Compound, Symmetry, Case, Method, ħω_min of the three Cl normal modes (frozen host) [meV], Intermediate ħω of the three localized Cl modes in a rigid host lattice [meV], Highest Cl vibrational frequency ħω in the rigid-lattice approximation [meV]
vanadium aluminum carbide, P63/mmc, "V_C–Cl complex, chlorine with 6 V in its first coordination shell", r2SCAN meta-GGA, 48, 53, 53